formula, space group, case, functional, remark, result
GaIn5P5Sb, Pmm2, "neutral V_In (site 2 of 5), 24-atom supercell, elemental reference states", r²SCAN+D3(BJ)-ATM, -, E_form 2.62 eV
Zn5Mg3S5Se3, Pm, "Cu_Zn (site 4 of 5), 1 in every 10 substituted", r2SCAN, -, substitution energy 1.76 eV
Ti3Se4, P63/m, "W substituting for Ti, 1 in 12", HSE06, "doubtful: the average over energy may be far from the value at the Fermi level itself, and can even change the other way", electronic DOS in a window of about ±0.4 eV centered on the Fermi energy 0.394 states/eV per atom
Sn4AuPt(101) surface, P4/mmm, 15.2 Å slab, r2SCAN, doubtful, electronic DOS in a window of about ±0.2 eV centered on the Fermi energy 0.422 states/eV per atom
AlBAs2(11-20) surface, R3m, 7.3 Å slab, TASK, -, electron affinity (EA) 3.96 eV
Lu5Ir2, C2/c, -, r2SCAN, -, ΔH_f -0.77 eV per atom
Mo2VTi2(0001) surface, R-3m, 4.5 Å slab, r2SCAN, -, specific surface energy 2.30 J/m2
AgBS2, -, "(100)-oriented film, thickness t ≈ 13 Å (ordered-cell indices), Te substitution at the outermost S sites", r2SCAN, -, electron affinity (EA) 4.06 eV